TiMoCo$_2$Ge$_2$ in #122 | HSE06 hybrid DFT | calculated smallest valence-to-conduction band separation at the same k-point: 1.42 eV